r²SCAN gives a neutral Sn antisite on the Ge site (site 5 of 5) in SnGe11 in #21 (24-atom cell, Sn-rich) a ΔEf of 0.30 eV.
GGA-PBEsol gives TiZrGe2O8 in #35 a mean atomic volume of 10.5 Å3/atom.